crystal & symmetry & system & functional & remark & result & observed \\
\hline
monoclinic TiSn$_3$S$_4$Te$_2$Se$_2$ & Cm & - & PBE+rVV10L & - & calculated bandgap 0.00 eV & - \\
monoclinic ordered W$_{0.5}$Mo$_{0.5}$O$_2$ & Cm & nanosheet, 2L & PBE & - & calculated bandgap 0.97 eV & - \\
WTe$_2$ & - & neutral Te monovacancy in a sheet, 36-atom supercell & LDA & doubtful & E$_{vac}$ − E$_{VBM}$ 4.87 eV & - \\
hexagonal AgIn & P-6m2 & (11-20) slab, t$_{film}$ = 4.9 Å & PET-OMat-S (machine-learned potential) & - & E$_{surf}$ 0.50 J m⁻² & - \\
cubic ZrGe & Fm-3m & - & PBEsol & - & average volume per atom 19.8 Å3/atom & - \\
MoSTe & - & Sb incorporated on the Te sublattice in a sheet, 1 of 12 replaced & PBEsol & doubtful & vacuum work function 5.74 eV & - \\
monoclinic ordered Sn$_{0.5}$Si$_{0.5}$O$_2$ & C2 & - & PBE & - & E$_{form}$ -1.99 eV atom⁻¹ & - \\
PbSnSeTe & R3m & (11-20) surface, 8.8 Å film & PBEsol & - & average distance from each atom to its closest neighbor 2.843 Å; distance between the top and bottom atomic planes of the slab 6.767 Å; min. internuclear distance 2.755 Å & - \\
tetragonal ordered MgSn$_{0.5}$Si$_{0.5}$N$_2$ & I-4 & neutral Mg antisite on the Si site, 32-atom supercell & PW91 & doubtful: a missing or small moment may come from starting with too little spin, or none & net spin magnetization integrated over the cell 0.000 μB; maximum atom-resolved spin moment 0.000 μB & - \\
tetragonal Y$_2$NiPtSb$_2$ & P-4m2 & - & r2SCAN+rVV10 & - & average volume per atom 22.3 Å3/atom & - \\
monoclinic ordered Mg$_{0.25}$Zn$_{0.75}$O & Pm & neutral Zn monovacancy (site 1 of 3), 32-atom supercell & PBE & - & avg. 1NN radial relaxation around the defect (+ outward, − inward) 0.235 Å; maximum host-atom displacement 0.318 Å & - \\
orthorhombic ordered Ge$_{0.5}$Si$_{0.5}$O$_2$ & Pmn2$_1$ & (100) slab, t$_{film}$ = 7.0 Å & revPBE+D3(BJ) & - & calculated minimum vertical band gap 0.975 eV & - \\
Heusler MnCo$_2$Ge & - & neutral Ge monovacancy, 32-atom supercell & PBE & doubtful & spin polarization near E$_F$ 62.92 % & - \\
orthorhombic ordered Zr$_{0.5}$Ti$_{0.5}$AlSb & F222 & - & LDA & - & DOS within ~0.4 eV of E$_F$ 0.478 states/eV per atom & - \\
monoclinic ordered Sn$_{0.75}$Si$_{0.25}$O$_2$ & C2/m & - & PBEsol & - & average volume per atom 11.0 Å3/atom & - \\
Ni & Fm-3m & neutral N interstitial, 27-atom cell, from the pure elements & PBE & - & formation enthalpy 1.04 eV & - \\
1T-HfS$_2$ & P-3m1 & nanosheet, 2L & optB88-vdW & - & electron affinity χ 5.39 eV & - \\
tetragonal PbSn$_4$SeTe$_4$ & I4mm & (100) slab, t$_{film}$ = 4.5 Å & PBE & - & electron affinity χ 3.72 eV & - \\
wurtzite GaN & P63mc & - & PBEsol & - & cell length a 3.182 Å; lattice parameter c 5.184 Å & a = 3.189, c = 5.182 Å (hexagonal, 300 K) \\
rutile GeO$_2$ & - & (100) slab, t$_{film}$ = 8.9 Å & WC & - & electron affinity χ 6.50 eV & - \\
rhombohedral Ga$_5$AlN$_5$P & R3 & neutral P antisite on the N site (site 3 of 3), 24-atom supercell & PBEsol & - & avg. 1NN radial relaxation around the defect (+ outward, − inward) 0.274 Å; maximum host-atom displacement 0.279 Å & - \\
alpha-TiBr$_3$ & - & - & HSE06 & - & maximum atom-resolved spin moment 0.858 μB & - \\
monoclinic ordered W$_{0.5}$Mo$_{0.5}$SSe & Cm & nanosheet, 1L nanosheet & PBE+D3(BJ) & - & energy of cleavage 0.53 J m⁻² & - \\
L10 PdAu & - & (110) slab, t$_{film}$ = 12.0 Å & r²SCAN & doubtful & DOS within ~0.2 eV of E$_F$ 0.621 states/eV per atom & - \\
orthorhombic ordered AlAs$_{0.25}$P$_{0.5}$Sb$_{0.25}$ & Amm2 & - & PBE & - & ρ 3.216 g/cc; average distance from each atom to its closest neighbor 2.447 Å; cell length a 4.058 Å; length of lattice vector b 8.120 Å; lattice parameter c 11.49 Å; mean As–neighbor distance (4 nearest neighbors) 2.497 Å & - \\
tetragonal ordered Ti$_{0.5}$Zr$_{0.5}$N & P4/mmm & neutral B at an interstitial site, 32 atoms per supercell, pure elements as reference & PBE & doubtful: it includes the strain energy of another functional's geometry & formation enthalpy 4.66 eV & - \\
wurtzite InSb & - & (10-10) slab, t$_{film}$ = 12.1 Å & LAK & doubtful: it includes the strain energy of another functional's geometry & E$_{surf}$ 0.38 J m⁻² & - \\
monoclinic ordered Sc$_{0.125}$Al$_{0.625}$In$_{0.25}$N & P2/m & - & PBEsol & - & ρ 5.556 g/cc; average distance from each atom to its closest neighbor 2.079 Å; cell length a 5.218 Å; length of lattice vector b 3.014 Å; lattice parameter c 10.06 Å; β (conventional cell) 99.95 degrees & - \\
monoclinic NbP$_2$ & C2/m & neutral B at an interstitial site, 36-site supercell, μ_P at the P-rich limit & PBEsol & - & formation enthalpy 1.60 eV & - \\
monoclinic NiCuSe$_2$S$_2$ & P2/m & (110) slab, t$_{film}$ = 11.6 Å & MACE-MPA-0 (machine-learned potential) & - & E$_{surf}$ 0.20 J m⁻² & - \\
MgZnSn2O6 & R3 & Ga substituting for Zn, 1 in 4 & PBE & - & cell length a 5.364 Å; lattice parameter c 14.29 Å; average bond length at the dopant site (3 nearest neighbors) 2.004 Å; volume change per atom 0.471 % & - \\
brookite (TiO$_2$) & - & (010) slab, t$_{film}$ = 4.6 Å & r²SCAN & - & E$_{vac}$ − E$_{VBM}$ 8.48 eV & TiO2 (anatase, I41/amd): ionisation energy 7.3 eV (valence band maximum relative to vacuum) \\